CuBSeS (No. 24), 1 + 1 superlattice by DFT (LDA) → formation energy -0.31 eV/atom
InSeH (Pm) by r2SCAN+D3(BJ) → formation energy -0.43 eV/atom
Sc3CuPt (No. 10), 1 + 1 superlattice by hybrid DFT (HSE06) → formation energy -0.66 eV/atom
MnCoGe (P63/mmc) by hybrid DFT (HSE06) (remark: doubtful: it includes the strain energy of another functional's geometry) → formation energy -0.06 eV/atom
YZrCoNiAl (No. 25), 1 + 1 superlattice by DFT (LDA) (remark: doubtful: it includes the strain energy of another functional's geometry) → formation energy -0.47 eV/atom
TiZnGa (No. 194) by DFT (r2SCAN) → formation energy -0.39 eV/atom
KNaIn2As2 (Cm), 1 + 1 superlattice by DFT-PBEsol → formation energy -0.35 eV/atom
ZnCdSb2P2 (Pm), 1 + 1 superlattice by DFT (r2SCAN) → formation energy 0.20 eV/atom
HgCu2SbSe2S2 (No. 8), 2 + 2 superlattice by hybrid DFT (HSE06) (remark: doubtful: it includes the strain energy of another functional's geometry) → formation energy -0.20 eV/atom
TaRuCoAl (No. 216) by optB88-vdW (remark: doubtful: it includes the strain energy of another functional's geometry) → formation energy -0.53 eV/atom
LiYbAg2Sb2 (No. 164) by DFT-PBEsol → formation energy -0.52 eV/atom
ZrSnS4 (No. 82) by PET-OMat-S (machine-learned potential) → formation energy -0.77 eV/atom